Computed values

amorphous ternary oxide containing indium and gallium in a mole ratio of 1 to 2, Ga atom (bonded to 4 O at 1.79 to 1.92 Å), defect-free, melt-quenched sample 4 | r²SCAN with semicore states (remark: such values missed their lab check; a learned potential made the glass) | ⁷¹Ga QCC (C_Q): -25.8 MHz